First-principles data

## W impurity at the coincidence-matched Ir(111)/Ta(110) (bcc) heterointerface, A = 0.77 nm² per solute, coincidence lattice of 6:5 surface meshes, azimuthal rotation 19.5°, Ta strained by 0.8% and -1.3%
GGA-PBEsol results
remark: the same calculation in r2SCAN missed its lab check; an idealized interface, with no sites tried inside the Ta; the conductor would break within itself first
Rice-Wang change in work of separation per solute atom, solute on the Ir fracture surface (negative if embrittling): -0.44 eV